DFT results

Within transition-state theory on r2SCAN+rVV10, the reaction [C4H10Si]H* + Ru(EtCp)2 → [C4H10Si]Ru(EtCp)* + EtCpH (Ru(EtCp)2 = bis(ethylcyclopentadienyl)ruthenium) at a full inhibitor layer of butylsilane (bound by SiH3(nBu) → SiC4H11* + ½ H2; 5.6 per nm²), less one molecule per cell, on TiN(100) (clean surface) (10 Pa gas pressure, 1.78 nm² cell) (remark: not checked against measurements; from a constrained structure, not a true saddle; other bonds change too; the final products' energy is unknown; with estimated vibrations) is found to have a log10 of the net rate per site in s⁻¹, ignoring competing reactions (150 °C) of -60.7, a log10 of the net rate per site in s⁻¹, ignoring competing reactions (250 °C) of -49.3 and a log10 of the net rate per site in s⁻¹, ignoring competing reactions (350 °C) of -41.5. The reaction HfCl4 → HfCl3* + Cl* at a full inhibitor layer of butanoic acid (bound by nPrCOOH → C4H7O2* + ½ H2; 6.1 per nm²), less one molecule per cell, on clean Cu(111) surface (10 Pa gas pressure, 1.48 nm² cell) was studied in transition-state theory on optB88-vdW//r2SCAN+rVV10 (remark: not checked against measurements; from a constrained structure, not a true saddle; the inhibitors move aside, over an unknown barrier; the top may be a constrained point on the way into the layer; with estimated vibrations), where its log10 of the net rate per site in s⁻¹, ignoring competing reactions (150 °C) equals -6.4, its log10 of the net rate per site in s⁻¹, ignoring competing reactions (250 °C) equals -5.3 and its log10 of the net rate per site in s⁻¹, ignoring competing reactions (350 °C) equals -4.5. The reaction [C2H3O2]* + MoCl5 → Cl* + [C2H3O2]MoCl4* at a full inhibitor layer of acetic acid (bound by AcOH + OH* → C2H3O2* + H2O; 4.1 per nm²) on native oxide of molybdenum, modeled as amorphous MoO₃ with 4.1 OH per nm² (10 Pa gas pressure, 1.46 nm² cell) was studied in transition-state theory on rev-vdW-DF2//r2SCAN+rVV10 (remark: not checked against measurements; a structure isn't fully relaxed; from a constrained structure, not a true saddle; one patch of a glass that a learned potential made; the product can fall back, so it assumes a further step that takes 1 s; the reference layer relaxed to a lower form; with estimated vibrations), where its log10 of the net rate per site in s⁻¹, ignoring competing reactions (250 °C) equals -5.8, its log10 of the net rate per site in s⁻¹, ignoring competing reactions (400 °C) equals -7.6 and its log10 of the net rate per site in s⁻¹, ignoring competing reactions (550 °C) equals -8.6. The reaction Co(CO)3(NO) → Co(CO)3* + NO* on bare Co(0001) (0.84 nm² cell, gas at 10 Pa) was studied in transition-state theory on optB88-vdW//r2SCAN+rVV10 (remark: r2SCAN+rVV10 missed its lab check on sticking probabilities; the product can fall back, so it assumes a further step that takes 1 s; with estimated vibrations), where its log10 of the net rate per site in s⁻¹, ignoring competing reactions (150 °C) equals 0.5, its log10 of the net rate per site in s⁻¹, ignoring competing reactions (250 °C) equals 0.5, its log10 of the net rate per site in s⁻¹, ignoring competing reactions (350 °C) equals 0.5 and its log10 of the net rate per site in s⁻¹, ignoring competing reactions (450 °C) equals 0.4. The reaction Ru(dmbd)(CO)3 → RuC9H10O3* (in which its C bonds to the surface's O; Ru(dmbd)(CO)3 = tricarbonyl(2,3-dimethylbutadiene)ruthenium) on bare noncrystalline Al₂O₃ (10 Pa gas pressure, 1.11 nm² cell) was studied in transition-state theory on optB88-vdW//r2SCAN+rVV10 (remark: r2SCAN+rVV10 missed its lab check on sticking probabilities; one patch of a glass that a learned potential made; the product can fall back, so it assumes a further step that takes 1 s), where its log10 of the net rate per site in s⁻¹, ignoring competing reactions (150 °C) equals -3.0, its log10 of the net rate per site in s⁻¹, ignoring competing reactions (250 °C) equals -5.4, its log10 of the net rate per site in s⁻¹, ignoring competing reactions (350 °C) equals -7.1 and its log10 of the net rate per site in s⁻¹, ignoring competing reactions (450 °C) equals -8.3. Within transition-state theory on HSE06-D3(BJ)//r2SCAN+rVV10, the reaction O-H* + SiH2I2 → O-SiHI2* + H2 at a full inhibitor layer of (dimethylamino)trimethylsilane (bound by SiMe3(NMe2) + H* → SiC3H9* + C2H7N; 2.8 per nm²) on amorphous SiO₂ surface bearing 4.1 OH groups per nm² (10 Pa gas pressure, 1.45 nm² cell) (remark: not checked against measurements; one patch of a glass that a learned potential made; the slab has a lower form; with estimated vibrations) is found to have a log10 of the net rate per site in s⁻¹, ignoring competing reactions (250 °C) of -17.6, a log10 of the net rate per site in s⁻¹, ignoring competing reactions (400 °C) of -13.9 and a log10 of the net rate per site in s⁻¹, ignoring competing reactions (550 °C) of -11.5. Within transition-state theory on HSE06-D3(BJ)//r2SCAN+rVV10, the reaction Mo(CO)6 → MoC6O6* (in which its C bonds to the surface's O) on bare amorphous HfO2 (1.19 nm² cell, gas at 10 Pa) (remark: r2SCAN+rVV10 missed its lab check on sticking probabilities; one patch of a glass that a learned potential made; the product can fall back, so it assumes a further step that takes 1 s) is found to have a log10 of the net rate per site in s⁻¹, ignoring competing reactions (150 °C) of 1.6, a log10 of the net rate per site in s⁻¹, ignoring competing reactions (250 °C) of -1.4, a log10 of the net rate per site in s⁻¹, ignoring competing reactions (350 °C) of -3.5 and a log10 of the net rate per site in s⁻¹, ignoring competing reactions (450 °C) of -5.1. The reaction Hf(NMe2)4 → C8H23HfN4* + H* (by C-H scission; Hf(NMe2)4 = tetrakis(dimethylamido)hafnium) at a full inhibitor layer of 1-hexene (bound by BuCHCH2 → C6H11* + ½ H2; 4.4 per nm²), less one molecule per cell, on bare Ru(0001) (1.57 nm² cell, gas at 10 Pa) was studied in transition-state theory on optB88-vdW//r2SCAN+rVV10 (remark: not checked against measurements; assumes that the H is carried off; with estimated vibrations), where its log10 of the net rate per site in s⁻¹, ignoring competing reactions (150 °C) equals -6.6, its log10 of the net rate per site in s⁻¹, ignoring competing reactions (250 °C) equals -6.4 and its log10 of the net rate per site in s⁻¹, ignoring competing reactions (350 °C) equals -6.4. Within transition-state theory on rev-vdW-DF2//r2SCAN+rVV10, the reaction N-H* + Mo(PhEt)2 → N-Mo(PhEt)(PhEt·H)* (Mo(PhEt)2 = bis(ethylbenzene)molybdenum) on amorphous Si3N4 with 4.3 F and 4.3 NH per nm² (1.16 nm² cell, gas at 10 Pa) (remark: this method missed its lab check on sticking probabilities; a lower path may exist; a structure isn't fully relaxed; crowded by its periodic images; its edge-sharing tetrahedra may be unusually reactive; one patch of a glass that a learned potential made; the product can fall back, so it assumes a further step that takes 1 s; the slab has a lower form; with estimated vibrations) is found to have a log10 of the net rate per site in s⁻¹, ignoring competing reactions (150 °C) of -20.7, a log10 of the net rate per site in s⁻¹, ignoring competing reactions (250 °C) of -19.8, a log10 of the net rate per site in s⁻¹, ignoring competing reactions (350 °C) of -19.2 and a log10 of the net rate per site in s⁻¹, ignoring competing reactions (450 °C) of -18.7. The reaction Mo(NMe2)3* + H2 → MoH(NMe2)2* + HNMe2 on wurtzite CoO(0001) with 5.7 bridging OH per nm² (a model of cobalt's native oxide), carrying the product of O-H* + Mo(NMe2)4 → O-Mo(NMe2)3* + HNMe2 (10 Pa gas pressure, 1.40 nm² cell) was studied in transition-state theory on r2SCAN+rVV10 (remark: not checked against measurements; a higher saddle may lie on the way; its electronic state is in doubt; the precursor's own reaction is doubtful; the reference surface relaxed to a lower form), where its log10 of the net rate per site in s⁻¹, ignoring competing reactions (150 °C) equals -5.0, its log10 of the net rate per site in s⁻¹, ignoring competing reactions (250 °C) equals -3.5, its log10 of the net rate per site in s⁻¹, ignoring competing reactions (350 °C) equals -2.5 and its log10 of the net rate per site in s⁻¹, ignoring competing reactions (450 °C) equals -1.8. The reaction Ru(tmm)(CO)3 → RuC7H6O3* (in which the surface's O-H bond parts; Ru(tmm)(CO)3 = tricarbonyl(trimethylenemethane)ruthenium) at a full inhibitor layer of (dimethylamino)trimethylsilane (bound by SiMe3(NMe2) + H* → SiC3H9* + C2H7N; 2.8 per nm²), less one molecule per cell, on hydroxylated (0001) surface of wurtzite ZnO with 5.6 bridging OH groups per nm² (10 Pa gas pressure, 1.44 nm² cell) was studied in transition-state theory on ωB97M-V//r2SCAN+rVV10 (remark: not checked against measurements; other bonds change too; the polar slab has an unscreened field; the product can fall back, so it assumes a further step that takes 1 s; with estimated vibrations), where its log10 of the net rate per site in s⁻¹, ignoring competing reactions (150 °C) equals -3.8, its log10 of the net rate per site in s⁻¹, ignoring competing reactions (250 °C) equals -6.0 and its log10 of the net rate per site in s⁻¹, ignoring competing reactions (350 °C) equals -7.5. The reaction MoO2Cl2 → MoO2Cl* + Cl* at a full inhibitor layer of (dimethylamino)trimethylsilane (bound by SiMe3(NMe2) → SiC5H14N* + H*; 2.7 per nm²), less one molecule per cell, on clean CoSi₂(111) terminated by a Si-Co-Si trilayer (10 Pa gas pressure, 1.10 nm² cell) was studied in transition-state theory on rev-vdW-DF2//r2SCAN+rVV10 (remark: not checked against measurements; from a constrained structure, not a true saddle; the product can fall back, so it assumes a further step that takes 1 s; with estimated vibrations), where its log10 of the net rate per site in s⁻¹, ignoring competing reactions (250 °C) equals 3.8, its log10 of the net rate per site in s⁻¹, ignoring competing reactions (400 °C) equals 3.2 and its log10 of the net rate per site in s⁻¹, ignoring competing reactions (550 °C) equals 1.0. Within transition-state theory on r2SCAN+rVV10, the reaction Ru(tmm)(CO)3 → Ru(tmm)(CO)2* + CO* (Ru(tmm)(CO)3 = tricarbonyl(trimethylenemethane)ruthenium) at a full inhibitor layer of butylphosphonic acid (bound by BuPO3H2 → PC4H10O3* + ½ H2; 4.8 per nm²), less one molecule per cell, on clean Pt(111) surface (10 Pa gas pressure, 1.67 nm² cell) (remark: not checked against measurements; from a constrained structure, not a true saddle; the reference layer relaxed to a lower form; the top may be a constrained point on the way into the layer; with estimated vibrations) is found to have a log10 of the net rate per site in s⁻¹, ignoring competing reactions (150 °C) of -13.3, a log10 of the net rate per site in s⁻¹, ignoring competing reactions (250 °C) of -11.0 and a log10 of the net rate per site in s⁻¹, ignoring competing reactions (350 °C) of -9.5. The reaction [C7H17NO2Si]H* + Hf(NMe2)4 → [C7H17NO2Si]Hf(NMe2)3* + HNMe2 (Hf(NMe2)4 = tetrakis(dimethylamido)hafnium) at a full inhibitor layer of (3-aminopropyl)triethoxysilane (bound by APTES → SiC7H18NO2* + C2H5O*; 1.3 per nm²) on bare W(110) (1.48 nm² cell, gas at 10 Pa) was studied in transition-state theory on rev-vdW-DF2//r2SCAN+rVV10 (remark: not checked against measurements; its electronic state is in doubt; the reference layer relaxed to a lower form; with estimated vibrations), where its log10 of the net rate per site in s⁻¹, ignoring competing reactions (150 °C) equals -8.6, its log10 of the net rate per site in s⁻¹, ignoring competing reactions (250 °C) equals -8.3 and its log10 of the net rate per site in s⁻¹, ignoring competing reactions (350 °C) equals -8.0. The reaction Hf(NMe2)4 → C8H23HfN4* + H* (by C-H scission; Hf(NMe2)4 = tetrakis(dimethylamido)hafnium) at a full inhibitor layer of (dimethylamino)trimethylsilane (bound by SiMe3(NMe2) → SiC4H12N* + CH3*; 1.1 per nm²) on bare WC(0001), ending in W (0.88 nm² cell, gas at 10 Pa) was studied in transition-state theory on rev-vdW-DF2//r2SCAN+rVV10 (remark: not checked against measurements; assumes that the H is carried off; from a constrained structure, not a true saddle; other bonds change too; with estimated vibrations), where its log10 of the net rate per site in s⁻¹, ignoring competing reactions (150 °C) equals -2.9, its log10 of the net rate per site in s⁻¹, ignoring competing reactions (250 °C) equals -3.7 and its log10 of the net rate per site in s⁻¹, ignoring competing reactions (350 °C) equals -4.2. The reaction Ru(dmpd)* + H2 → RuH* + Hdmpd on amorphous Ta₂O₅ at an OH density of 4.7 per nm² on which Ru(dmpd)2 has reacted with a surface O-H* to give O-Ru(dmpd)* and Hdmpd (10 Pa gas pressure, 1.27 nm² cell) was studied in transition-state theory on optB88-vdW//r2SCAN+rVV10 (remark: not checked against measurements; one patch of a glass that a learned potential made; the precursor's own reaction is doubtful; the product can fall back, so it assumes a further step that takes 1 s; the reference surface relaxed to a lower form; the saddle covers only part of the step; the slab has a lower form), where its log10 of the net rate per site in s⁻¹, ignoring competing reactions (150 °C) equals -10.5, its log10 of the net rate per site in s⁻¹, ignoring competing reactions (250 °C) equals -10.6, its log10 of the net rate per site in s⁻¹, ignoring competing reactions (350 °C) equals -10.7 and its log10 of the net rate per site in s⁻¹, ignoring competing reactions (450 °C) equals -10.8. The reaction MoCl5 → MoCl4* + Cl* at a full inhibitor layer of butanethiol (bound by BuSH → C4H9S* + ½ H2; 7.0 per nm²) on clean Rh(111) surface (10 Pa gas pressure, 0.99 nm² cell) was studied in transition-state theory on r2SCAN+rVV10 (remark: not checked against measurements; a structure isn't fully relaxed; a surface atom is drawn up, over an unknown barrier; from a constrained structure, not a true saddle; r2SCAN+rVV10's magnetism here may be an artefact; the adsorbed precursor is ionized, so this holds only at about one per cell; the final products' energy is unknown; with estimated vibrations), where its log10 of the net rate per site in s⁻¹, ignoring competing reactions (250 °C) equals -35.4, its log10 of the net rate per site in s⁻¹, ignoring competing reactions (400 °C) equals -27.8 and its log10 of the net rate per site in s⁻¹, ignoring competing reactions (550 °C) equals -23.0. Within transition-state theory on r2SCAN+rVV10, the reaction O-H* + MoCl5 → O-MoCl4* + HCl at a full inhibitor layer of (dimethylamino)trimethylsilane (bound by SiMe3(NMe2) + H* → SiC3H9* + C2H7N; 3.3 per nm²), less one molecule per cell, on Si0.5Ge0.5(100), with OH on each dimer's Si and H on its Ge, on alternate sides of the row (1.22 nm² cell, gas at 10 Pa) (remark: not checked against measurements; an electron may have moved between the precursor and the surface; one random arrangement of the alloy; with estimated vibrations) is found to have a log10 of the net rate per site in s⁻¹, ignoring competing reactions (250 °C) of 1.0, a log10 of the net rate per site in s⁻¹, ignoring competing reactions (400 °C) of 0.5 and a log10 of the net rate per site in s⁻¹, ignoring competing reactions (550 °C) of 0.3. Within transition-state theory on rev-vdW-DF2//r2SCAN+rVV10, the reaction Cl* + HfCp(NMe2)3 → NMe2* + Hf(C5H5)Cl(NMe2)2 (HfCp(NMe2)3 = (cyclopentadienyl)tris(dimethylamido)hafnium) on Si(100)-(2×1), with one Cl on each dimer atom (1.18 nm² cell, gas at 10 Pa) (remark: this method missed its lab check on sticking probabilities; a lower path may exist; an electron probably moves on adsorption) is found to have a log10 of the net rate per site in s⁻¹, ignoring competing reactions (150 °C) of -13.6, a log10 of the net rate per site in s⁻¹, ignoring competing reactions (250 °C) of -11.7, a log10 of the net rate per site in s⁻¹, ignoring competing reactions (350 °C) of -10.5 and a log10 of the net rate per site in s⁻¹, ignoring competing reactions (450 °C) of -9.8. Within transition-state theory on rev-vdW-DF2//r2SCAN+rVV10, the reaction Hf(NMe2)4 → Hf(NMe2)3* + NMe2* (Hf(NMe2)4 = tetrakis(dimethylamido)hafnium) on bare TiC(100) (1.21 nm² cell, gas at 10 Pa) (remark: this method missed its lab check on sticking probabilities; crowded by its periodic images; the product can fall back, so it assumes a further step that takes 1 s) is found to have a log10 of the net rate per site in s⁻¹, ignoring competing reactions (150 °C) of -3.4, a log10 of the net rate per site in s⁻¹, ignoring competing reactions (250 °C) of -2.8, a log10 of the net rate per site in s⁻¹, ignoring competing reactions (350 °C) of -4.3 and a log10 of the net rate per site in s⁻¹, ignoring competing reactions (450 °C) of -6.4. The reaction Ru(tmm)(CO)3 → Ru(tmm)(CO)2* + CO (Ru(tmm)(CO)3 = tricarbonyl(trimethylenemethane)ruthenium) at a full inhibitor layer of (dimethylamino)trimethylsilane (bound by SiMe3(NMe2) + H* → SiC3H9* + C2H7N; 2.3 per nm²) on rutile SnO₂(110) terminated by 4.7 terminal and 4.7 bridging OH groups per nm² (10 Pa gas pressure, 1.29 nm² cell) was studied in transition-state theory on r2SCAN+rVV10 (remark: not checked against measurements; from a constrained structure, not a true saddle; sensitive to the slab's thickness; the final products' energy is unknown; with estimated vibrations), where its log10 of the net rate per site in s⁻¹, ignoring competing reactions (150 °C) equals -50.7, its log10 of the net rate per site in s⁻¹, ignoring competing reactions (250 °C) equals -40.9 and its log10 of the net rate per site in s⁻¹, ignoring competing reactions (350 °C) equals -34.3. Within transition-state theory on rev-vdW-DF2//r2SCAN+rVV10, the reaction aniline → C6H6N* + H* (by C-H scission, on the surface's metal atoms) on bare cubic TaN(100), distorted (10 Pa gas pressure, 1.54 nm² cell) (remark: this method missed its lab check on sticking probabilities; a structure isn't fully relaxed; assumes that the H is carried off; its electronic state is in doubt; the ideal slab's distortion is peculiar to this cell) is found to have a log10 of the net rate per site in s⁻¹, ignoring competing reactions (150 °C) of -1.4, a log10 of the net rate per site in s⁻¹, ignoring competing reactions (250 °C) of 1.5, a log10 of the net rate per site in s⁻¹, ignoring competing reactions (350 °C) of 3.4 and a log10 of the net rate per site in s⁻¹, ignoring competing reactions (450 °C) of 4.1. The reaction C4H7O* → C3H7* + CO* at a full inhibitor layer of butanoic acid (bound by nPrCOOH → C4H7O* + O* + ½ H2; 3.9 per nm²) on clean Mo(110) surface (supercell area of 1.54 nm²) was studied in transition-state theory on r2SCAN+rVV10 (remark: this method missed its lab check on layers' densities and losses; faster ways of decomposing weren't searched; the product can fall back, so it assumes a further step that takes 1 s; the products may lie far above their lowest places; with estimated vibrations), where its log10 of the net rate per site in s⁻¹, ignoring competing reactions (150 °C) equals -15.3, its log10 of the net rate per site in s⁻¹, ignoring competing reactions (250 °C) equals -12.4 and its log10 of the net rate per site in s⁻¹, ignoring competing reactions (350 °C) equals -10.5. The reaction Ru(EtCp)2 → C14H17Ru* + H* (by C-H scission; Ru(EtCp)2 = bis(ethylcyclopentadienyl)ruthenium) at a full inhibitor layer of bis(dimethylamino)dimethylsilane (bound by SiMe2(NMe2)2 + H* → SiC4H12N* + C2H7N; 1.9 per nm²) on disordered RuO₂/Ru(0001) with 3.8 OH nm⁻², a stand-in for ruthenium's native oxide (10 Pa gas pressure, 1.57 nm² cell) was studied in transition-state theory on rev-vdW-DF2//r2SCAN+rVV10 (remark: not checked against measurements; an unconfirmed saddle; its electronic state is in doubt; one patch of a glass that a learned potential made; the product can fall back, so it assumes a further step that takes 1 s; with estimated vibrations), where its log10 of the net rate per site in s⁻¹, ignoring competing reactions (150 °C) equals -42.1, its log10 of the net rate per site in s⁻¹, ignoring competing reactions (250 °C) equals -36.9 and its log10 of the net rate per site in s⁻¹, ignoring competing reactions (350 °C) equals -33.3.